{"compound": "B20 RuSi", "system": "(001) surface, 9.5 Å film", "method": "PBE", "mean distance to the nearest neighbour [Å]": 2.415, "distance between the film's outermost nuclei [Å]": 7.827, "shortest distance between two atoms [Å]": 2.390}
{"compound": "Ge5S7Se3", "space_group": "#156", "method": "LDA", "remark": "doubtful", "density of states within about 0.4 eV of the Fermi level [states/eV per atom]": 0.170}